First-principles data

amorphous Al2O3 capacitor with TiN(001) electrodes and 5.2 excess O atoms per nm², added Si atom (bonded to 5 O at 1.71 to 1.84 Å; 2.2 Å into the amorphous Al2O3 from the electrode's outer plane) at Si on Al's site (2.2 Å into the amorphous Al2O3 from the electrode's outer plane) in a stack by PBEsol ΔSCF on r2SCAN geometries (remark: atoms' shifts narrowly missed their lab check; one small model of the interface; the stack has a lower, rebuilt form; the oxide's binding energies are probably too high) => Si 2p BE (vs. EF, calibrated to one measured line) 102.58 eV